Formula & Space group & System & Method & Shortest B-Ni distance [Å] & Shortest B-Si distance [Å] & Distance of B from the nearest ideal Ni site [Å] & Length of B's hop [Å] \\
\hline
Ni2Si (dinickel silicide) & #62 & B hopping between interstitial positions, at the highest saddle for diffusion within the (100) plane, B next to 4 Ni and 2 Si & r²SCAN & 1.82 & 2.06 & 1.32 & 2.24 \\